First-principles data

Mg5ZrTa3 (Imm2) | SG4 | volume per atom 20.2 Å³ per atom
NbCrB8 (C2/m) | r²SCAN | aggregate shear-wave velocity VS 6.854 km s⁻¹ | Debye temperature from elastic constants 1110 K
monoclinic LaVO4, W on the vanadium site (W_V), 1 out of 4 | GGA-PBEsol | total spin moment per cell 1 Bohr magnetons | maximum site-projected spin moment 0.459 Bohr magnetons
Ti2Au2AlIn (Amm2) | HSE06 (remark: doubtful: the average over energy may be far from the value at the Fermi level itself, and can even change the other way) | DOS near EF (about ±0.4 eV) 0.520 states/eV per atom